According to WC, Mo3 N4 W1 (P6_3mc) (biaxially strained by +2% in the (0001) plane, cell otherwise fixed) has a density of states within about 0.4 eV of the Fermi energy of 0.395 states/eV per atom.
At the DFT (r2SCAN) level, C4 Ge3 Si5 (Pm) (-1.2% (100) biaxial strain) shows a density of states within about 0.4 eV of the Fermi energy of 0.164 states/eV per atom and a direction-averaged in-plane stress σip (positive for tension) of -2.733 GPa.
According to DFT-LDA, VTaO2Se2 (Cmmm) has a density of states within about 0.4 eV of the Fermi energy of 0.579 states/eV per atom and a largest local spin magnetic moment μ_spin of 0.954 μ_B.
At the DFT (r2SCAN) level, N2 Nb1 Zr1 (Pmmn) shows a density of states within about 0.4 eV of the Fermi energy of 0.338 states/eV per atom and a configurational energy (Pmma ordering taken as zero) of -34.39 meV per atom.
At the DFT (PBE) level, Ba1 O6 Pb1 Ru2 (I-42m) shows a density of states within about 0.4 eV of the Fermi energy of 0.539 states/eV per atom, a spin polarisation near the Fermi level of -13.27 % and a largest local spin magnetic moment μ_spin of 0.885 μ_B.
At the PBE+D3(BJ) level, S3 W1 (P6/mmm) shows a density of states within about 0.4 eV of the Fermi energy of 0.536 states/eV per atom.
According to DFT-LDA, Mo2 Te8 Ti1 W1 (Cm) (biaxially strained by +1.5% in the (100) plane, cell otherwise fixed) has a density of states within about 0.4 eV of the Fermi energy of 0.424 states/eV per atom.
At the optB88-vdW level, S5 Se3 Ta2 W2 (Cm) shows a density of states within about 0.4 eV of the Fermi energy of 0.406 states/eV per atom.
According to DFT-LDA, Pd2NiCd (Pmm2) (no spin) (remark: doubtful) has a density of states within about 0.4 eV of the Fermi energy of 0.954 states/eV per atom.
At the DFT (PBEsol) level, Co3 Ni4 Si4 (P3m1) (in the Co3Ni4Ge4 lattice) shows a density of states within about 0.4 eV of the Fermi energy of 0.844 states/eV per atom.
According to rev-vdW-DF2, Mo3NbS5Se3 (P3m1) has a density of states within about 0.4 eV of the Fermi energy of 0.259 states/eV per atom.
According to PBE+U, Li1 Mg2 Mn3 O8 (R3m) has a density of states within about 0.4 eV of the Fermi energy of 0.187 states/eV per atom, a spin polarisation near the Fermi level of 100 % and a largest local spin magnetic moment μ_spin of 3.377 μ_B.